Within PET-OMat-S (machine-learned potential), InGaPSb (P3m1, trigonal) (+2.4% biaxial strain in the (0001) plane, other dimensions held) (remark: without LO-TO splitting) is found to have a top zone-centre optical mode of 297 cm-1. Within RPBE, SnZnTe<sub>2</sub> (I4/mcm, tetragonal) is found to have an E<sub>f</sub> of 0.07 eV per atom. Within SevenNet-l3i5 (machine-learned potential), Pb<sub>3</sub>ZrTi<sub>2</sub>O<sub>9</sub> (Pmm2, orthorhombic) (+2% biaxial strain in the (001) plane) is found to have an E(ε) − E(0) of 3.164 meV/atom and an avg. in-plane stress (+ = tension) of 1.895 GPa. Within PET-MAD-S 1.6+D3(BJ) (machine-learned potential), ordered NaCl<sub>0.8</sub>Br<sub>0.2</sub> (R-3m, rhombohedral) (+1.2% biaxial strain in the (0001) plane) is found to have a cell volume per atom of 22.4 Å^3/atom.